Computed values

formula & symmetry & system & functional & remark & result \\
\hline
a-In–Ga–Zn–O with cation ratio In:Ga:Zn = 2:1:1 & - & O atom (neighbours Ga at 1.83 Å (which has 4 O), Zn at 1.94 Å (4 O), In at 2.11 Å (5 O); 3.02 Å from the defect) at an O vacancy (charge +2; the missing O was bonded to 1 In, 2 Ga and 1 Zn; nearest metals Ga at 2.1 Å, Ga at 2.3 Å, In at 2.7 Å, Ga at 3.0 Å and Zn at 3.0 Å), broadening of 1 eV, energy axis shifted so the ZnO peak matches experiment & r²SCAN with a full core hole & not checked against measurements; a learned potential made the glass; includes a lasting rearrangement of the glass & σ$_{peak}$ (O K-edge absorption, 1st of 3 peaks) 0.93 Mb; σ$_{peak}$ (O K-edge, 2nd of 3 peaks) 0.88 Mb; O K-edge absorption cross section at the 3rd of 3 peaks 0.39 Mb \\
Si vacancy with added 2 H near the interface of HfO$_{2}$ on Si(001) & - & interface 1 (HfO$_{2}$ on the upper Si(001) face), 3.1 Å into the Si & HISS & one site in one model; the same calculation in HSE06 missed its lab check & (0/-1) charge transition level above the Si VBM 1.30 eV \\
sp²-bonded amorphous BN with a single Sc interstitial & - & charge state +2, ground-state site in each structural model, averaged over models & DFT (r2SCAN) & the glass is a bond-switching model; charge or spin leaves the guest in some cells; the guest binds to a flaw of the glass in some cells & Bader charge on the Sc atom 1.86 e; total magnetic moment 1 μB \\
cubic AlAs & - & $\mathrm{Fe_{i}}$, neutral defect with 2 unpaired electrons & PBEsol (partly with r²SCAN force constants) + T-matrix & not checked against measurements; leaves out scattering by the defect's spin or reorientation & lowest resonant phonon-scattering frequency, sharp or broad, from the scattering phase shifts 4.2 THz \\
ordered Hf$_{0.5}$Zr$_{0.5}$O$_{2}$ & Pc, No. 7 & $\mathrm{La_{Hf}}$–$\mathrm{W_{Hf}}$ pair, polar orthorhombic phase, Hf and Zr in alternate (001) planes, charge -2, spin 3/2, about C1 symmetry, nucleus: La with 8 O at 2.23 to 3.00 Å, part of the defect, 3.44 Å from the atom with the most spin & PBEsol on HSE06 geometries & hardly checked against measurements for such a metal; the isotropic part lacks core polarization & isotropic part of the ¹³⁹La hyperfine tensor -0.07 MHz; anisotropic ¹³⁹La hyperfine coupling constant b (A∥ = a + 2b) -0.13 MHz \\
Cl_S-doped wurtzite CdS (P63mc, 1.39% of S sites, 2.8×10²⁰ cm⁻³) & - & regular array of uncharged dopant atoms, r2SCAN+rVV10-optimized cell of the undoped host, spin-orbit effects omitted & DFT (r2SCAN) & the same calculation in HSE06 missed its lab check & E$_{F}$ relative to the VB edge 2.315 eV; increase in the optical gap ΔE$_{g}$,opt 0.746 eV; electron optical effective mass 0.307 mₑ; unscreened plasma energy ħω_p 1.12 eV \\
otherwise H-saturated Ge(001)(2×1) & - & reaction SnH2* → Sn* + H2(g) (elimination from an adsorbed fragment; the group's H leaves with one of its own H atoms) bridging neighbouring atoms of two dimers in one row (Ge and Ge), 2.56 nm² surface cell & rev-vdW-DF2//r²SCAN+rVV10 & not checked against measurements & activation barrier 1.39 eV; ΔE‡_rev (adsorbed products) 1.22 eV \\
h-BN & P6$_{3}$/mmc, No. 194 & $\mathrm{Mg_{B}}$–$\mathrm{Si_{B}}$ pair, at the measured lattice, charge +1, spin 1/2, about C1 symmetry, nucleus: Mg with 4 N at 1.92 to 2.19 Å, part of the defect, 2.0 Å from the atom with the most spin & DD-PBE0 on HSE06 geometries & the isotropic part lacks core polarization & ²⁵Mg Fermi contact term a$_{iso}$ 6.90 MHz; anisotropic ²⁵Mg hyperfine coupling constant b (A∥ = a + 2b) -0.80 MHz \\
amorphous Ga-Zn oxide (Ga:Zn = 2:1) & - & Ga atom (bonded to 5 O; 2.40 Å from the defect) at interstitial H (charge +1; as a hydroxyl; nearest metals Ga at 2.4 Å, Zn at 2.5 Å, Ga at 2.6 Å, Ga at 3.0 Å and Ga at 3.1 Å) & DFT (r2SCAN) & not checked against measurements; a learned potential made the glass; without the cell's charged background, about 0.2 eV higher per unit of positive charge; with the core hole its sign may differ & initial-state gallium 1s core-electron binding energy minus its mean value in the film without defects 0.45 eV; initial-state Ga 1s core-level shift (CLS) from the same atom's binding energy in the pristine structure 0.13 eV \\
clean Ru(0001) & - & band of the W-F stretch of F bonded to Ru and W (2 modes per cell) at the reacting site after the step WF4* → WF3* + F* (earlier: WF6 dissociates at its bond to F, then the fragment gives F to the face), cell area 1.0 nm² & r²SCAN+rVV10 & such values missed their lab check in r2SCAN+rVV10; the product may have lower forms & intensity-weighted average harmonic wavenumber 513 cm^-1 \\
additional indium atom in the amorphous La$_{2}$O$_{3}$ matrix & - & most stable site in each amorphous cell, cell-averaged & DFT (r2SCAN) & not checked against measurements; a learned potential made the glass & (+/3+) defect level above the top of the valence band 1.59 eV \\
the reaction Ir(cyclo[CCHCHCHCH])(cod)* → Ir(cod)* + cyclo[CCHCHCHCH]* on Ir(211) & - & cod: 1,5-cyclooctadiene & harmonic transition-state theory on RPBE//rev-vdW-DF2 & an adsorbate's ring lies on the surface, and has nearly left its metal; no saddle, and the path may rise further & log10 of the forward rate constant in s⁻¹ at 200 °C 7.6; log10 of the forward rate constant in s⁻¹ at 300 °C 8.5; log10 of the forward rate constant in s⁻¹ at 400 °C 9.1 \\
Si dangling bond (backed by three N) after Br addition, near the interface of Si$_{3}$N$_{4}$ on the polar faces of GaN & - & 1.0 Å into amorphous Si$_{3}$N$_{4}$ from interface 2 (N face, (000$\bar{1}$), of GaN) & hybrid DFT (HSE06) & one site in one model; shallow levels aren't counted; a lower structure may be missing; the passivant doesn't stay bonded at the defect; the defect moves or rebonds away from this site; a nearby site is lower; a lower state of another sort isn't counted; its rebonding leaves an atom further out short of a bond & most stable defect charge state with the Fermi energy at the valence-band maximum of GaN 2 e; q(E$_{F}$ = E$_{CBM}$), GaN 0.00 e \\
monoclinic ZrO2 & P21/c & Nb on Zr's site next to interstitial O, charge -2, spin 1/2, about C1 symmetry & DD-PBE0 on HSE06 geometries & - & total niobium spin population 0.77 electrons; total oxygen spin population 0.19 electrons; total zirconium spin population 0.04 electrons \\
reaction of Ga(C$_{2}$H$_{5}$)(OH)$_{2}$ with H$_{2}$O to form Ga(OH)$_{3}$ and C$_{2}$H$_{6}$ in the gas phase & - & - & r²SCAN-D4//ωB97X-D3(BJ) & - & enthalpy change of the reaction at 298 K -65.3 kJ/mol \\
oxidative attack of H$_{2}$O$_{2}$ on the In–As bond of the In(OH)$_{2}$(H$_{2}$O)–AsH$_{2}$ cluster model of InAs in water & - & with 4 extra water molecules treated explicitly, 1 mol L⁻¹ etchant, oxidation via a multistep mechanism & r²SCAN-D4/SMD//B3LYP-D4 & this method missed its lab check; the vibrations don't confirm a saddle; includes the metal's uptake of water; the metal may hold too few waters & G(TS3, In-As breaking) − ΣG(isolated reactants) at 25 °C -273.2 kJ/mol \\
the gas-phase ligand exchange WO2Cl2 + AlH(CH3)2 → WH(O)2Cl + Al(CH3)2Cl & - & - & transition-state theory with Eckart tunneling on ωB97M-V//ωB97X-D3(BJ) & not checked against measurements; in ωB97M-V at 300 °C it's limited by collisions, so only an upper bound; overstated, as the saddle lies below the reactants & log10 per-collision reaction probability (HPL, 100 °C) 0.0; log10 per-collision reaction probability (HPL, 200 °C) 0.0; log10 per-collision reaction probability (HPL, 300 °C) 0.0; log10 per-collision reaction probability (HPL, 400 °C) -0.3 \\
V_O near the orthorhombic HfO$_{2}$(100)/amorphous Al$_{2}$O$_{3}$ interface & - & 1.3 Å deep in the a-Al$_{2}$O$_{3}$ layer measured from interface 1, bonded to 3 Al & hybrid DFT (HSE06) & one site in one model; includes a wider rearrangement of the stack; not converged with the cell's size; a lower structure may be missing; this method missed its lab check; includes rebonding & mass-weighted displacement ΔQ between charge states +2 and 0 20.2 amu^½ Å \\
hydroxylated monoclinic HfO$_{2}$($\bar{1}$11) surface (2.3 terminal OH/nm², 2.3 bridging OH/nm²) & - & Br atom (in Br3Si; bonded to Si, and to Hf of the surface; one of 2 alike) of reacted SiBr4 (split into Br3Si (on Hf and O) and Br (on Hf)), coverage 0.76 × 10¹⁴ cm⁻² & r²SCAN ΔSCF on r²SCAN+rVV10 geometries & its lab check passed, but had no case like this; other products may be lower & Br 3d5/2 core-level binding energy (CLBE, from the surface's pre-adsorption vacuum level, aligned to one measured peak) 74.71 eV \\
one B atom on free-standing monolayer h-BN with a 21.8° tilt boundary of pentagons and heptagons, with B-B bonds & - & the relaxed defect's two sides differ, and one is called the upper, where it lands from above & RPBE-D3(0) on r²SCAN+rVV10 geometries & bonds of the sheet break open & total spin magnetic moment 1 μB \\
surface reaction H$_{2}$(ad) → 2 H(ad) on Mo(110) with coadsorbed acetylacetonate (acac) at 1.7 nm⁻² & - & 1.75 nm² cell, acac: acetylacetonate & rev-vdW-DF2 & this method missed its lab check on clean surfaces' barriers; the search may have missed a lower arrangement of the layer & activation barrier relative to the adsorbed reactant 0.12 eV; reverse activation energy relative to the separately adsorbed products 1.25 eV; apparent activation barrier, referenced to the gas-phase reactant -0.30 eV \\
amorphous gallium-zinc oxide (1:1 Ga:Zn) & - & O atom (bonded to 2 Ga and 1 Zn; 3.45 Å from the defect) at interstitial H (charge -1; as a hydroxyl; nearest metals Zn at 2.4 Å, Zn at 2.5 Å, Ga at 2.6 Å, Ga at 2.7 Å and Zn at 2.7 Å) & HSE06 on r²SCAN geometries & such values missed their lab check; a learned potential made the glass; metals trap two of the electrons; includes a lasting rearrangement of the glass & oxygen-17 quadrupolar coupling C_Q 4.44 MHz \\
β-phase Si$_{3}$N$_{4}$ (0001) surface with areal densities of 6.0 NH$_{2}$/nm² and 6.0 NH/nm² & - & band of the bend of NH bonded to two Si (mixed with the antisymmetric Si-N stretch of NH bonded to two Si; the higher in wavenumber of 2 such; one mode per cell) at the reacting site after the step N-H* + MoF6 → N-MoF5* + HF, cell area 1.5 nm² & r²SCAN+rVV10 & other bonds also changed, which the equation doesn't show; the product may have lower forms & band composition (share of the assigned motion) 78 % \\
2H-WS$_{2}$:F (P63/mmc, [F] = 3.7×10²⁰ cm⁻³, 1% of S sites) & - & no SOC, bulk layered, periodic neutral dopants at the undoped r2SCAN+rVV10 lattice constants, m site & LAK on r²SCAN+rVV10 geometries & not checked against measurements; another form is close in energy, and other methods may prefer it & doping-induced shift of the lowest level of the split conduction band edge (minority spin) -0.033 eV; spectral weight, lowest split CBM level (minority spin) 57 %; minority-spin CB edge shift (doped − undoped), second-lowest split level 0.027 eV; CBM spectral weight in the second lowest of its split levels (minority spin) 38 % \\
(Al, V) co-doped monoclinic Hf$_{0.5}$Zr$_{0.5}$O$_{2}$ (P21/c) with 9.38% Al and 9.38% V on the cation sites & - & fully relaxed Hf$_{13}$Zr$_{13}$Al$_{3}$V$_{3}$O$_{64}$ supercell, one special quasi-random structure & r²SCAN+rVV10 & not checked against measurements & K$_{VRH}$ 195 GPa; shear modulus (Voigt–Reuss–Hill average) 83 GPa \\
bare hexagonal La2O3(0001) & - & surface O atom (bonded to 4 La; 0.8 Å below the adsorbate-free surface's top heavy atom; one of 2 alike) beside reacted NF3 (split into NO (with O from the slab, on La and O) and 3 × F (on La)), coverage 0.83 per nm² & r²SCAN ΔSCF on r²SCAN+rVV10 geometries & its lab check passed, but had no case like this; the substrate's O line converged slowly; other products may be lower; a little less sure, as it converged slowly & O 1s relative binding energy (substrate line set to zero) -0.01 eV; O 1s final-state shift vs. the substrate line 0.18 eV \\
gas-phase reaction InH3(NCMe) → InH3 + MeCN & - & NCMe: acetonitrile & ωB97M-V//PBE0-D3(BJ) & this method missed its lab check & reaction Gibbs energy, Δ$_{r}$G, at T = 298 K and p = 1 bar 16 kJ/mol; reaction Gibbs energy, Δ$_{r}$G, at T = 500 K and p = 1 bar -9 kJ/mol; reaction Gibbs energy, Δ$_{r}$G, at T = 700 K and p = 1 bar -35 kJ/mol \\
a-In–Ga–Zn–O with cation ratio In:Ga:Zn = 1:3:6 & - & Zn atom (bonded to 4 O at 1.90 to 2.04 Å), melt-quench model no. 7, without defects & r²SCAN with semicore states & such values missed their lab check; a learned potential made the glass & zinc-67 quadrupolar coupling C_Q 19.8 MHz \\
theta-Al$_{2}$O$_{3}$ & - & $\mathrm{Si_{Al}}$–$\mathrm{H_{i}}$ pair, charge 0, C1 symmetry, local vibrational mode: the highest of 3, mainly a stretch of Si-H & RPBE at r²SCAN's lattice & - & vibrational frequency in the harmonic approximation 2192 cm^-1 \\
wurtzite GaN & - & $\mathrm{As_{N}}$–$\mathrm{B_{Ga}}$ pair, charge +2, atom: N with 1 B at 1.55 Å, 1 As at 2.10 Å and 2 Ga at 2.11 to 2.12 Å, 1.6 Å from the defect & HSE06 ΔSCF on r²SCAN geometries & such values missed their lab check & N 1s BE shift vs. pristine crystal 1.86 eV \\
substitutional Al at a Si site of the coincidence interface joining Si-terminated CoSi$_{2}$(111) to body-centred cubic Ta(110) & - & interfacial solute density of one atom per 1.22 nm², 5:8 surface cells in coincidence at 24.7°, tantalum layer strained by 0.5% and -1.5% & DFT-PBEsol & not checked against measurements; an idealized interface, with no sites tried inside the Ta & solute binding energy at the most stable site relative to a substitutional site in bulk CoSi$_{2}$, negative if bound -0.34 eV \\
cleavage of the Si–Ge bond by HF in water for the SiF$_{3}$-Ge(SiH$_{3}$)$_{3}$ cluster model of SiGe & - & extra explicit waters: 3, etchant: 1 M, mechanism: associative, path: alternative to the lowest found & LC-ωPBE-D3(BJ)/SMD//B3LYP-D4 & this method missed its lab check; ωB97M-V's barriers for Ge and SiGe are far above those from measured etch rates & largest free energy barrier at 25 °C measured from the reactants or any preceding minimum 92.7 kJ/mol \\